DFT results

DFT-r2SCAN predicts that Al$_4$Ru$_2$Th$_3$ [P-6] has a net magnetic moment of 0.00 μB per atom.
DFT-PBEsol gives K2LiS [P4/nmm] a net magnetic moment of 0.00 μB per atom.
rev-vdW-DF2 gives Pt$_2$MgTe$_6$ [P-3m1] a volume of 25.9 Å³ per atom.
r²SCAN+U predicts that CoZnLa$_2$O$_6$ [R-3] has a net magnetic moment of 0.00 μB per atom.